DFT results

gas-phase dissociation IF7⁺ (in loosely held pieces) → IF6 + F⁺ by ωB97M-V//ωB97X-D3(BJ) (remark: not checked against measurements) -> reaction energy for dissociation at 0 K 7.04 eV